DFT results

## AgCu (space group P4/nmm), (110) face, 5.9 Å film
GGA-PBEsol results
remark: doubtful: the k-mesh, or the interpolation on it, may be too coarse
work function: 4.6 eV